Calculated properties

| Crystal | Space group | System | Theory | Remark | Result |
|---|---|---|---|---|---|
| HfPdAu | P4/nmm | (001) surface | RPBE | - | adsorption energy of H by RPBE -0.01 eV; adsorption energy of CO by RPBE -0.52 eV; adsorption energy of H less that of CO by RPBE 0.52 eV |
| Br3 Cl7 Te1 W6 | R32 | (01-12)-oriented surface | RPBE | relaxed again to an a axis 16% longer than its try's | adsorption energy of H by RPBE 0.00 eV |
| MgMnAuTe6 | Pca21 | (001) surface, slab: large | RPBE | - | adsorption energy of H by RPBE 0.64 eV; adsorption energy of CO by RPBE -0.39 eV; adsorption energy of H less that of CO by RPBE 1.03 eV |
| As2 La2 Pt1 | P63/mmc | (11-28)-oriented surface | RPBE | - | adsorption energy of H by RPBE -0.19 eV; adsorption energy of CO by RPBE -1.19 eV; adsorption energy of H less that of CO by RPBE 1.00 eV |
| TiZnSb2 | I-42d | (101) surface | RPBE | relaxed again to a volume 11% larger than its try's | adsorption energy of H by RPBE -0.21 eV |
| Mo3Sb6As | I4/mmm | - | RPBE | −0.30 eV on another face | adsorption energy of H by RPBE 0.08 eV |
| In1 Nb1 Rh2 | I4/mmm | (112)-oriented surface | RPBE | - | adsorption energy of H by RPBE -0.42 eV |
| Ag3 In2 Mn1 | Pm | (010)-oriented surface, slab: large | RPBE | - | adsorption energy of H by RPBE 0.24 eV; adsorption energy of CO by RPBE -0.69 eV; adsorption energy of H less that of CO by RPBE 0.93 eV |
| CoPt2 | C2/m | (001) surface, slab: large | RPBE | - | adsorption energy of H by RPBE -0.05 eV; adsorption energy of CO by RPBE -0.91 eV; adsorption energy of H less that of CO by RPBE 0.86 eV |
| Al6 Cu1 Ni3 | P3m1 | slab: large | RPBE | - | adsorption energy of H by RPBE -0.29 eV; adsorption energy of N by RPBE -0.03 eV; adsorption energy of H less that of N by RPBE -0.26 eV |
| In2 Ni3 Si2 | P21/m | (001)-oriented surface, slab: large | RPBE | - | adsorption energy of H by RPBE 0.22 eV |
| Au1 Ge2 Ni6 | P-3m1 | (0001)-oriented surface, slab: large | RPBE | - | adsorption energy of H by RPBE -0.79 eV; adsorption energy of Cl by RPBE -1.17 eV; adsorption energy of H less that of Cl by RPBE 0.37 eV |
| Al20 Ni11 Ru11 Te2 | P-4m2 | (001)-oriented surface, slab: large | RPBE | - | adsorption energy of H by RPBE 0.20 eV; adsorption energy of OOH by RPBE 4.53 eV; adsorption energy of H less that of OOH by RPBE -4.33 eV |
| RhPtSb2 | P-3m1 | (10-10) surface | RPBE | - | adsorption energy of H by RPBE -0.05 eV; adsorption energy of S by RPBE -0.01 eV; adsorption energy of H less that of S by RPBE -0.04 eV |
| Cu1 Ni1 P6 | Pn-3 | (110)-oriented surface | RPBE | - | adsorption energy of H by RPBE -0.18 eV |
| Au3 C10 Pd1 Zr11 | P-3 | (0001)-oriented surface, slab: large | RPBE | - | adsorption energy of H by RPBE 0.01 eV; adsorption energy of OH by RPBE 1.23 eV; adsorption energy of H less that of OH by RPBE -1.22 eV |
| Ag2MnCrSe4 | R3m | (01-18) surface, slab: large | RPBE | - | adsorption energy of H by RPBE 0.40 eV; adsorption energy of CO by RPBE -0.64 eV; adsorption energy of H less that of CO by RPBE 1.05 eV |
| Hf1 Mn6 Sn6 | P6/mmm | (0001)-oriented surface, slab: large | RPBE | - | adsorption energy of H by RPBE -0.66 eV; adsorption energy of Cl by RPBE -0.92 eV; adsorption energy of H less that of Cl by RPBE 0.26 eV |
| In3 O2 Ti9 | C2/m | (001)-oriented surface | RPBE | - | adsorption energy of H by RPBE -1.21 eV |
| C1 Cl14 Ti6 | Cmce | (010)-oriented surface | RPBE | relaxed again to a b axis 26% longer than its try's | adsorption energy of H by RPBE 1.55 eV |
| In4 Se3 | Pnnm | (010)-oriented surface | RPBE | relaxed again to a b axis 10% longer than its try's | adsorption energy of H by RPBE 1.04 eV |
| Pd2 Pt1 Sb3 | P6322 | (11-20)-oriented surface | RPBE | - | adsorption energy of H by RPBE -0.03 eV; adsorption energy of S by RPBE -0.10 eV; adsorption energy of H less that of S by RPBE 0.07 eV |
| rocksalt ZrC | Fm-3m | (100)-oriented surface, slab: large | RPBE | - | adsorption energy of H by RPBE -0.47 eV |
| Au6 Mg1 Pd1 | Fm-3m | (111)-oriented surface, slab: large | RPBE | - | adsorption energy of H by RPBE 0.13 eV; adsorption energy of CO by RPBE -0.83 eV; adsorption energy of H less that of CO by RPBE 0.96 eV |
| In5 Li1 Rh4 | Cmmm | (100)-oriented surface | RPBE | - | adsorption energy of H by RPBE -0.24 eV |
| Cd4 Pt1 | Im-3m | (211)-oriented surface | RPBE | - | adsorption energy of H by RPBE -0.33 eV; adsorption energy of OH by RPBE -0.11 eV; adsorption energy of H less that of OH by RPBE -0.22 eV |
| Ga3 Ge1 Na1 | P4/mmm | - | RPBE | relaxed again to a volume 10% larger than its try's | adsorption energy of H by RPBE 0.08 eV; adsorption energy of OH by RPBE -0.34 eV; adsorption energy of H less that of OH by RPBE 0.41 eV |
| FeGa5 | I4/mcm | (110) surface, slab: large | RPBE | - | adsorption energy of H by RPBE -0.14 eV; adsorption energy of CO by RPBE -1.68 eV; adsorption energy of H less that of CO by RPBE 1.54 eV |
| PaSnGe | Cmcm | (021) surface | RPBE | - | adsorption energy of H by RPBE -0.04 eV |
| Al1 Pt3 | P4/mbm | (101)-oriented surface | RPBE | - | adsorption energy of H by RPBE -0.38 eV; adsorption energy of OH by RPBE 0.00 eV; adsorption energy of H less that of OH by RPBE -0.38 eV |
| Al1 Li1 Nb2 O12 Ta2 | C2/m | (201)-oriented surface | RPBE | - | adsorption energy of H by RPBE 0.64 eV |
| Fe3Pt | P4/mmm | (001) surface, slab: large | RPBE | - | adsorption energy of H by RPBE -0.26 eV; adsorption energy of N by RPBE -1.17 eV; adsorption energy of H less that of N by RPBE 0.92 eV |